| crystal | symmetry | system | theory | result |
|---|---|---|---|---|
| AlLiCs2Cl6 | Fm-3m, #225 | 1.5 GPa | r2SCAN+D4 | volume per atom 24.1 A^3/atom |
| HfSi2S6 | P-31m | - | rev-vdW-DF2 | harmonic mean of the directional hole effective masses 0.752 mₑ; G_Hill 20.51 GPa; E_VRH 52.67 GPa; highest Gamma-point phonon wavenumber of the calculated cell 466.5 1/cm; ΔH_mix relative to SiS2 (P-3m1) and HfS2 (P-3m1) 95.76 meV atom⁻¹; Hill-averaged Poisson ratio 0.284 |